Within r2SCAN meta-GGA, CrNi2Te4 (space group C2/m, #12) is found to have a mean density of states in a window of roughly ±0.2 eV centred on EF of 0.554 states/eV per atom, a spin polarisation near the Fermi level of -1.84 % and a largest atomic spin magnetic moment of 2.961 μ_B.
Within EAM (force field), TaCoNi2 (space group P4/mmm, #123) is found to have a lowest zone-center optical phonon frequency (negative if imaginary) of 155.4 1/cm.
HfS3 (space group Cmcm, #63) (-1% equibiaxial strain in (010)) was studied in HSE06+D3, where its V/N equals 20.6 A^3/atom.
Within AM05, LiCu3ZrTe4 (space group P-43m, #215) (shear strain of +1.2% between the [001] and [110] directions) is found to have a strain-induced change in total energy of 0.130 meV per atom and a shearing stress (τ) of 0.123 GPa.
PuMn2 (space group Fd-3m, #227) was studied in DFT (PBEsol), where its calculated Eg equals 0.00 eV.
CrRu3 (space group Pm-3m, #221) (+2.4% axial strain along [001] at fixed cross-section) was studied in HSE06 hybrid DFT, where its calculated Eg equals 0.00 eV.
Within evGW0@r2SCAN, zinc-blende AlN is found to have a calculated Eg of 5.26 eV. Experimentally, it has a band gap of 5.34 eV (zincblende).
LaCsSe2 (space group R-3m) was studied in PBEsol+SOC, where its calculated Eg equals 1.91 eV.